Computed values

Cd4MgS4Se (R3m), +2.4% biaxial strain in the (11-20) plane, other dimensions held; PET-OMAD-S (machine-learned potential); E(ε) − E(0): 11.08 meV/atom; mean in-plane normal stress in the tension-positive convention: 2.821 GPa
Cu7Ge (Fm-3m, No. 225), [110]–[001] shear strain: +0.75%; MS2; density of states within about 0.2 eV of the Fermi energy: 0.271 states/eV per atom; E(ε) − E(0): 0.201 meV/atom; shear stress: 0.677 GPa
Mg3SnS4 (P4/mmm), +3.6% shear strain between [100] and [001]; HSE06 hybrid DFT; computed band-gap energy: 0.0 eV
CdNiOS (P4/nmm); v2-sregTM; density of states within about 0.2 eV of the Fermi energy: 0.481 states/eV per atom
Sn4SiGe5 (Cm, No. 8); r2SCAN meta-GGA; mean atomic volume: 27 Å³ per atom
zinc aluminum sulfide (P-42m, No. 111); HSE06 hybrid DFT; computed band-gap energy: 4.1 eV [lab value: ZnAl2S4 (layered hexagonal): band gap 4.36 eV]
Ag2HgBr2I2 (P1); AM05; mh* (harmonic average over directions): 0.582 m_e; Voigt–Reuss–Hill shear modulus: 4.72 GPa; Hill-averaged Young's modulus: 12.55 GPa; ν_VRH: 0.330; polycrystalline P-wave velocity: 1.816 km/s
BiMgNaO4 (I-4, No. 82), under 20 GPa pressure; optB86b-vdW; mean atomic volume: 11 Å³ per atom
Cd2KRbSb2 (P-3m1, No. 164); r2SCAN meta-GGA; ΔEf: -0.5 eV atom⁻¹
LaBaNaI6 (P3, No. 143); DFT (PBEsol); ΔEf: -1.8 eV atom⁻¹
Al3V2 (P4/m, No. 83); PET-MAD-S 1.6 (machine-learned potential); elastic stiffness coefficient c44: 111.5 GPa; ν_VRH: 0.275; polycrystalline P-wave velocity: 7.153 km/s; isotropic aggregate VS: 3.986 km/s; elastic Debye temperature θD: 544.6 K
Al5N2SbP2 (Cm, No. 8); MACE-MPA-0 (machine-learned potential); incompressibility: 99 GPa
beta-HgS (F-43m), +1% uniaxial strain along [001], other dimensions held; BLYP; minimum optical phonon frequency ω_min at the Γ point (imaginary modes negative): 129.7 cm⁻¹
FeCoSnSi3 (C2); DFT (PBEsol); polycrystalline P-wave velocity: 6.641 km/s; isotropic aggregate VS: 3.689 km/s; elastic Debye temperature θD: 515.5 K
wolframite-type zinc molybdenum oxide, uniaxially strained by -1.5% along [001]; r2SCAN meta-GGA; E(ε) − E(0): 1.533 meV/atom; tension-positive uniaxial stress: -2.994 GPa
ZnCs2I3Cl (Immm, No. 71); r²SCAN+D4; mh* (harmonic average over directions): 4.172 m_e